Simulation summary

Na2B2F4H4 in P1, gap: G0W0, wavelength: 157, thickness: 500 by r²SCAN with independent particles and G0W0's gap, at 157 nm -> sub-direct-gap refractive index n(157 nm) 1.47, refractive-index anisotropy Δn at 157 nm (when below the direct energy gap) 0.028
MgB2O4 in C2/c, gap: HSE06, wavelength: 157, thickness: 500 by r²SCAN with independent particles and HSE06's gap, at 157 nm -> sub-direct-gap refractive index n(157 nm) 1.85, refractive-index anisotropy Δn at 157 nm (when below the direct energy gap) 0.036
cubic perovskite CaCsF3 in Pm-3m, gap: G0W0, wavelength: 157, thickness: 500 by r²SCAN with independent particles and G0W0's gap, at 157 nm -> sub-direct-gap refractive index n(157 nm) 1.56, refractive-index anisotropy Δn at 157 nm (when below the direct energy gap) 0.000